Computed values

| Compound | Symmetry | System | Functional | Lowest optical phonon frequency at Γ (imaginary shown as negative) [1/cm] |
|---|---|---|---|---|
| tetragonal Ta2Se | P4/nmm | under uniaxial strain of -1.6% in the [110] direction | rVV10 | 41.72 |